Q: What does PBEsol on r2SCAN+rVV10 geometries give for bulk polar orthorhombic (Pca21) Hf0.5Zr0.5O2 (remark: not checked against measurements)?
A: The energy relative to the bulk monoclinic (P21/c) phase is 55.2 meV per cation.

Q: What does rev-vdW-DF2 give for Ti(C2H5)Br3 adsorbed on Al-terminated γ-TiAl(110)?
A: The shortest bond from adsorbate Ti to surface Al is 2.74 Å, the shortest bond from adsorbate Ti to surface Ti is 2.75 Å, the shortest bond from adsorbate Br to surface Al is 2.50 Å, the shortest bond from adsorbate C to surface Al is 2.17 Å, the longest Ti-Br bond length within the adsorbate is 2.67 Å and the Ti-C bond length within the adsorbate is 2.38 Å.

Q: What does rev-vdW-DF2//r2SCAN+rVV10 give for the reaction AlMe3 → C3H8Al* + H* (by C-H scission; AlMe3 = trimethylaluminium) at a full inhibitor layer of (dimethylamino)trimethylsilane (bound by SiMe3(NMe2) → SiC5H14N* + ½ H2; 1.9 per nm²) on clean Ru(0001) (simulation cell cross-section 1.57 nm²) (remark: not checked against measurements; the inhibitors move aside, over an unknown barrier)?
A: The reaction energy (from the separated reactants to the adsorbed products) is -1.63 eV.

Q: What does ωB97X-D3(BJ) give for the gas-phase transition state leading from RhCl(CO) and H2 to the oxidative-addition product RhH2Cl(CO) (S = 1 pathway)?
A: The magnitude of the imaginary frequency is 577 cm-1, the total Hirshfeld charge on the first reactant's atoms is 0.10 e and the net spin population on the first reactant's atoms is 1.66.

Task: estimate the HSE06 hybrid DFT result for the polar Pca2₁ phase of Hf0.5Zr0.5O2 with 6.25 cat.% Ga and F on 3.12% of anion sites (fully relaxed Hf15Zr15Ga2O62F2 supercell, one special quasi-random structure).
Answer: mean static permittivity (at fixed strain) 22.8, static permittivity along the long axis a (at fixed strain) 19.5, static permittivity along b (at fixed strain) 24.4 and static permittivity along the polar axis c (at fixed strain) 24.4

Task: estimate the harmonic transition-state theory on r2SCAN+rVV10//rev-vdW-DF2 result for the reaction Rh(cod)(Cp)* + H* → Rh(cod)* + CpH* on Rh(111) (cod: 1,5-cyclooctadiene) (remark: the same calculation in rev-vdW-DF2 missed its lab check on barriers; the path may rise further; only an estimate, as no saddle converged; the slab's lower magnetic state isn't used).
Answer: log10 of the forward rate constant in s⁻¹ (200 °C, per site at unit coverages) 1.6, log10 of the forward rate constant in s⁻¹ (300 °C, per site at unit coverages) 3.6, log10 of the forward rate constant in s⁻¹ (400 °C, per site at unit coverages) 4.9 and log10 of the backward rate constant in s⁻¹ (300 °C, per site at unit coverages) -8.4

Q: What does PBEsol ΔSCF on r2SCAN+rVV10 geometries give for a surface O atom (bonded to Si, and to W of the adsorbate; 0.4 Å below the adsorbate-free surface's top heavy atom) beside the adsorbed product of the step O-H* + O-W(NtBu)2(NMe2)* → (O)2W(NtBu)2* + HNMe2 (earlier: W(NtBu)2(NMe2)2 binds at O-H and loses NMe2 as HNMe2) on amorphous SiO2 with 4.1 OH per nm² (coverage 0.69 per nm²) (remark: its lab check passed, but had no case like this; one small patch, and a learned potential made the glass; the surface is metastable, as it has a lower form; the product may have lower forms)?
A: The core-level O 1s binding energy (from the vacuum level of the adsorbate-free surface, calibrated to one measured line) is 537.09 eV and the core-level O 1s binding-energy shift (relative to the substrate's own line) is -1.07 eV.

Q: What does rev-vdW-DF2 give for the reaction Ti(CH3CH(CH3)O)4* → Ti(CH3CH(CH3)O)3(CH3C(CH3)O)* + H* on Si-terminated C49-TiSi2(021) (axes a < c < b) (remark: this method missed its lab check)?
A: The activation barrier from the adsorbed reactant is 1.23 eV and the energy of the transition state relative to the gas-phase reactant is -0.61 eV.

Q: What does optB88-vdW//r2SCAN+rVV10 give for the reaction O-H* + HfCp2Cl2 → O-Hf(C5H5)2Cl* + HCl (HfCp2Cl2 = dichlorobis(cyclopentadienyl)hafnium) at a full inhibitor layer of acetic acid (bound by AcOH + OH* → C2H3O2* + H2O; 6.7 per nm²), less one molecule per cell, on amorphous HfO2 with 6.7×10¹⁴ OH/cm² (simulation cell cross-section 1.19 nm²) (remark: not checked against measurements; a lower path may exist; a surface atom is drawn up, over an unknown barrier; an unconfirmed saddle; one patch of a glass that a learned potential made)?
A: The transition-state energy (relative to the separated reactants) is 0.97 eV, the activation barrier (from the adsorbed state) is 1.94 eV and the shift of the transition-state energy by the inhibitor (inhibited less uninhibited surface, each at its best site) is 1.65 eV.

Q: What does HSE06 on r2SCAN geometries give for an O atom (bonded to 2 In and 1 Ga; 3.41 Å from the defect) at interstitial H (charge -1; as a hydroxyl; nearest metals Ga at 2.4 Å, Zn at 2.4 Å, Ga at 2.6 Å, In at 2.8 Å and Zn at 2.9 Å) in In-Ga-Zn oxide (amorphous, 2:2:1 metal atomic ratio) (remark: such values missed their lab check; a learned potential made the glass; it may ionize in a larger cell; metals trap two of the electrons, and in HSE06 such forms are almost never as stable as charge +1)?
A: The quadrupole coupling C_Q of ¹⁷O is 5.55 MHz.

Task: estimate the harmonic transition-state theory on RPBE//rev-vdW-DF2 result for the CHCHC* fragmentation step giving CHC* + CH* on an Co(0001) slab (remark: the barrier may be too low, as DFT didn't follow the whole path).
Answer: log10 of the forward rate constant in s⁻¹ (200 °C) 4.1, log10 of the forward rate constant in s⁻¹ (300 °C) 5.7, log10 of the forward rate constant in s⁻¹ (400 °C) 6.8 and log10 of the backward rate constant in s⁻¹ (300 °C, per site at unit coverages) 4.7

Task: estimate the r2SCAN+rVV10 with PBEsol's Born charges and ε∞ result for rutile TiO2 with 2 Al_Ti and 1 V_O per 8-f.u. cell (most stable configuration found, (110)-oriented film, +2% in-plane biaxial strain, Cm symmetry, axes of the ideal rutile cell, a ≤ b, monodomain, fixed strain, 0 K) (remark: this method missed its lab check; the cell is polar, so this may be a frozen ferroelectric's response; undoped rutile TiO2 comes out much too soft).
Answer: permittivity between fields of ±1 MV/cm (normal to the film) 44.7, polarization induced by 1 MV/cm (normal to the film, in the stiffer sense) 3.19 μC/cm² and energy density stored at 1 MV/cm (normal to the film, in the stiffer sense) 1.54 J/cm³

Task: estimate the DFT (PBEsol) result for interstitial H at the Σ7 (321)[-111] symmetric tilt grain boundary in CsCl-type RuAl (A = 1.00 nm² per solute) (remark: not checked against measurements).
Answer: Rice-Wang change in the work of separation per solute atom (negative if embrittling) (solute left where the cleavage finds it) -0.62 eV

Q: What does HISS give for an interstitial N2 molecule in amorphous In-Ga-Zn oxide (In:Ga:Zn = 3:1:2) (site next to a void, relaxing at q = 0 to an N2 molecule with one N–In bond of 2.56 Å and no metal bond on the other N, Fermi level at the CBM, referenced to gas-phase N2) (remark: a learned potential made the glass; not checked against measurements; without dispersion; one site in one model)?
A: The formation energy (charge 0) is 1.32 eV.

Q: What does LAK on r2SCAN geometries give for an O atom (bonded to 1 In, 1 Ga and 2 Zn; 3.94 Å from the defect) at interstitial H (charge +1; as a hydroxyl; nearest metals Zn at 2.3 Å, Zn at 2.4 Å, Ga at 2.5 Å, Ga at 2.8 Å and In at 3.2 Å) in amorphous InGaZnO4 cooled from the melt at 270 K/ps (remark: such values missed their lab check; a learned potential made the glass)?
A: The quadrupole coupling C_Q of ¹⁷O is 3.46 MHz.

Task: estimate the LC-ωPBE-D3(BJ)/SMD//B3LYP-D4 result for the aqueous cleavage of the Si-C bond of Si(OH)3-CH2OH (a cluster model of a low-k film, as made or after a plasma) by F⁻ (3 additional explicit H₂O, etchant at 1 mol L⁻¹, associative reaction path) (remark: this method missed its lab check; the change with temperature is unreliable).
Answer: log10 of the Eyring rate per bond in s⁻¹ (80 °C, 1 mol/L of etchant) -12.3

Q: What does r2SCAN+rVV10 give for the removal of one surface atom as SiCl(g) on Si(100)-(2×1), with one H on each dimer atom, after replacing 1.7 H per nm² by Cl (1.18 nm² cell) (remark: not checked against measurements; an upper bound)?
A: The removal energy (at the easiest site found, with any ligands taken from the surface) is 6.25 eV.

Task: estimate the scalar-relativistic LDA result for an isolated pair of neutral Se atoms (lowest electronic state found, head-on collision, by centre-of-mass energy) (remark: not checked against measurements).
Answer: distance of closest approach (at 1000 eV) 0.607 Å and distance of closest approach (at 3000 eV) 0.4225 Å

Q: What does r2SCAN with HSE06 band edges give for C on O's site in tetragonal PbTiO3 in P4mm (on the 2c site with 2 Ti neighbours at a mean 1.97 Å) (remark: a further charge may be stable)?
A: The highest stable charge is 4 e and the lowest stable charge is -2 e.

Task: estimate the r2SCAN meta-GGA result for silver replacing gallium (Ag_Ga) in β-gallia (6-fold O-coordinated Ga site, mean distance 2.00 Å, total magnetic moment 2 μB for q = 0 and 1 μB for q = -1) (remark: the host also self-traps holes; such energies were too low in their lab check).
Answer: vertical emission energy if radiative (hole capture at charge -1) 0.87 eV and vertical photoionization energy (hole release from charge 0) 2.66 eV

Task: estimate the B2GP-PLYP-D3(BJ)//ωB97X-D3(BJ) result for gaseous WO(OH)2 (name: dihydroxooxotungsten) (remark: not checked against measurements).
Answer: vertical ionization energy 7.95 eV, adiabatic ionization energy 7.80 eV, vertical electron affinity 0.14 eV, adiabatic electron affinity 0.84 eV and anion vertical detachment energy 1.50 eV

Task: estimate the PBE0-D3(BJ) result for the gas-phase reaction TiCp2Cl2 → TiCp2Cl + Cl.
Answer: Ti-Cl distance to the leaving ligand in the reactant 2.319 Å, total Wiberg-Mayer bond order to the leaving ligand 0.79, relaxed force constant of the bond that breaks 143 N/m, Bader charge on the leaving ligand in the reactant -0.64 e and electronic dissociation energy to unrelaxed fragments 359 kJ/mol

Task: estimate the RPBE//r2SCAN+rVV10 result for initially bare wurtzite ZnO(10-10), after adsorbing 8.9 HBr per nm² (1.34 nm² cell) (remark: a rebuilt layer, which a real surface needn't reach).
Answer: shift of the vacuum level from the unmodified surface (against the potential deep in the slab) 1.39 eV

Q: What does HISS give for a regular B-N bond near the interface of h-BN on monolayer WSe2 (1.9 Å into the h-BN from interface 1, total charge 0, reaction: among the atoms of B-N + H2, a step that breaks H-H and forms B-H and N-H) (remark: one path at one site in one model; may include a change elsewhere in the stack; not checked against measurements)?
A: The reaction energy (final less initial state) is 1.30 eV.

Q: What does ωB97M-V//ωB97X-D3(BJ) give for the gas-phase dissociative electron attachment e⁻ + GeCl(OH)2 → Ge(OH)2⁻ + Cl (remark: not checked against measurements)?
A: The thermochemical threshold energy at 0 K is 1.75 eV.

Q: What does CCSD(T)//ωB97X-D3(BJ) give for the gas-phase ion-pair formation e⁻ + TeF5 → TeF4⁺ + F⁻ + e⁻ (remark: not checked against measurements)?
A: The thermochemical threshold energy at 0 K is 10.60 eV.

Q: What does B2GP-PLYP-D3(BJ)//ωB97X-D3(BJ) give for the gas-phase dissociative electron attachment e⁻ + Mo(C2H4)(CO)5 → Mo(CO)5⁻ + C2H4 (remark: not checked against measurements)?
A: The thermochemical threshold energy at 0 K is -0.71 eV.

Q: What does rev-vdW-DF2 give for dissociation of adsorbed CH3NH into adsorbed CH3N and an adsorbed H atom on Ni-terminated δ-Ni2Si(100) (axes b < a < c) (remark: this method missed its lab check)?
A: The activation barrier from the adsorbed reactant is 1.44 eV.

Task: estimate the ωB97M-V//ωB97X-D3(BJ) result for gaseous Ru(OAc)2⁻ (doublet, anion of: bis(acetato)ruthenium).
Answer: electronic energy of the quartet relative to the doublet 0.15 eV

Q: What does DFT-LDA give for the polar o-phase of Hf0.75Zr0.25O2 (Pca2₁) (at zero stress, single quasirandom Hf24Zr8O64 supercell without domain walls, tensor axes: 1 long axis, 3 along P (P = 0 in fluorite)) (remark: not checked against measurements)?
A: The piezoelectric constant e33 is -1.54 C/m², the piezoelectric constant e31 is -1.25 C/m², the piezoelectric constant e32 is -1.44 C/m², the piezoelectric constant e15 is -0.17 C/m² and the piezoelectric constant e24 is 0.73 C/m².

Q: What does r2SCAN+rVV10 give for a bilayer of α-In2Se3-type In2S3 (fourfold side down) in AbBcA CbBaC stacking (anion positions in capital letters, lowest atomic plane first) (remark: not checked against measurements; rough, as the gap is nearly or fully closed; a layer's own planes slip at some shifts, so it may keep its form only by symmetry)?
A: The energy relative to AbBcA BaAcB stacking is 0.79 meV per unit cell, the electrostatic potential step (vacuum above minus below) is -3168.8 mV and the electron transfer from the lower layer to the upper is -2.13 ×10¹² cm⁻².

Q: What does r2SCAN ΔSCF give for the germanium-vacancy pair (Ge_Al–V_O) in corundum (aluminium oxide) (charge -1, atom: Ge with 5 O at 2.10 to 2.51 Å, part of the defect) (remark: such values missed their lab check)?
A: The core-level Ge 2p binding-energy shift (relative to Ge on Al's site at charge +1) is -3.63 eV, the initial-state part of the Ge 2p shift (relative to Ge on Al's site at charge +1) is -3.04 eV and the final-state (screening) part of the Ge 2p shift (relative to Ge on Al's site at charge +1) is -0.59 eV.